First-principles data

Calculations on LiTaTeO6 (space group R3) with DFT-r2SCAN yield a bulk modulus of 123 GPa.
Calculations on CaV3O8 (calcium vanadium oxide) (space group P21/m) with r²SCAN+U yield a bulk modulus of 82 GPa.
Calculations on In2Te2Se (space group Cc) with r²SCAN+rVV10 yield a bulk modulus of 24 GPa.
With DFT-r2SCAN, we obtain for intermetallic Tc3Co (space group P63/mmc) a bulk modulus of 298 GPa.
Calculations on intermetallic MnFe (space group Pm-3m) with DFT-r2SCAN yield a bulk modulus of 118 GPa.
With DFT-r2SCAN, we obtain for Th3SnC (thorium tin carbide) (space group Cmcm) a bulk modulus of 85 GPa.
Calculations on chalcopyrite CuInSe2 with DFT-r2SCAN yield a bulk modulus of 61 GPa. Measurements on it find a bulk modulus of 53.6 GPa (chalcopyrite).
Calculations on RbGdW2O8 (rubidium gadolinium tungsten oxide) (space group C2/c) with r²SCAN+U yield a bulk modulus of 101 GPa.
With r²SCAN+rVV10, we obtain for Ba3Te2O9 (space group R-3c) a bulk modulus of 77 GPa.
Calculations on Ca4HfN4 (calcium hafnium nitride) (space group P-1) with DFT-r2SCAN yield a bulk modulus of 95 GPa.
With r²SCAN+rVV10, we obtain for MgCd2S3 (magnesium cadmium sulfide) (space group Cmc21) a bulk modulus of 62 GPa.
With DFT-r2SCAN, we obtain for MnCoSi2 (manganese cobalt silicide) (space group P21) a bulk modulus of 206 GPa.
Calculations on Co4ZnSi3 (cobalt zinc silicide) (space group R3) with DFT-r2SCAN yield a bulk modulus of 212 GPa.
With r²SCAN+rVV10, we obtain for Sc7Ni2Te2 (space group Imm2) a bulk modulus of 80 GPa.
Calculations on Ti3B4 (space group Immm) with DFT-r2SCAN yield a bulk modulus of 233 GPa.
With DFT-r2SCAN, we obtain for Ru2MnAl (space group Fm-3m) a bulk modulus of 221 GPa.